Simulation summary

tetragonal Ag2CdI4 (I-4)
functional: at 0 K, r2SCAN+rVV10
largest clamped Pockels coefficient r: 6.68 pm/V
clamped n³r in the best direction: 64.8 pm/V
largest clamped n³r over the permittivity along the field: 9.66 pm/V

monoclinic CsI4 (P2_1/c)
functional: at 0 K, the Pockels tensor
largest clamped Pockels coefficient r: 0.00 pm/V
largest clamped n³r over the permittivity along the field: 0.00 pm/V
clamped n³r in the best direction: 0.0 pm/V

monoclinic AlNaO5W (Cc)
functional: at 0 K, PBEsol
largest clamped Pockels coefficient r: 17.60 pm/V
largest clamped n³r: 142.2 pm/V
largest clamped n³r over the permittivity along the field: 8.71 pm/V

monoclinic VO2F·H2O (Cm)
functional: at 0 K, r2SCAN+rVV10
largest clamped Pockels coefficient r: 17.67 pm/V
largest clamped n³r: 128.3 pm/V
clamped n³r over the permittivity along the field in the best direction: 20.26 pm/V

KLiMoO4 (Cc)
functional: at 0 K, r2SCAN
largest clamped Pockels coefficient r: 2.24 pm/V
clamped n³r in the best direction: 9.5 pm/V
largest clamped n³r over the permittivity along the field: 1.62 pm/V

orthorhombic GeI4Li2 (Imma)
functional: at 0 K, the Pockels tensor
largest clamped Pockels coefficient r: 0.00 pm/V
clamped n³r over the permittivity along the field in the best direction: 0.00 pm/V
largest clamped n³r: 0.00 pm/V

NaAgWO4 (P21)
functional: at 0 K, r2SCAN
largest clamped Pockels coefficient r: 21.78 pm/V
clamped n³r in the best direction: 180.4 pm/V
largest clamped n³r over the permittivity along the field: 11.34 pm/V

monoclinic CCsF2O3Sb (P2_1)
functional: at 0 K, r2SCAN
largest clamped Pockels coefficient r: 4.45 pm/V
largest clamped n³r over the permittivity along the field: 2.56 pm/V
clamped n³r in the best direction: 19.5 pm/V

Sr4Ga(CN2)N3 (P21/c)
functional: at 0 K, the Pockels tensor
largest clamped Pockels coefficient r: 0.00 pm/V
clamped n³r over the permittivity along the field in the best direction: 0.00 pm/V
largest clamped n³r: 0.00 pm/V

wurtzite AlN
functional: at 0 K, r2SCAN
largest clamped Pockels coefficient r: 2.39 pm/V
largest clamped n³r: 21.6 pm/V
clamped n³r over the permittivity along the field in the best direction: 2.37 pm/V

monoclinic O6Sb2W (Pc)
functional: at 0 K, r2SCAN
largest clamped Pockels coefficient r: 17.33 pm/V
clamped n³r in the best direction: 245.2 pm/V
largest clamped n³r over the permittivity along the field: 6.88 pm/V

tetragonal AlAuGeSe4 (I-4)
functional: at 0 K, r2SCAN+rVV10
largest clamped Pockels coefficient r: 4.85 pm/V
largest clamped n³r: 123.4 pm/V
clamped n³r over the permittivity along the field in the best direction: 10.29 pm/V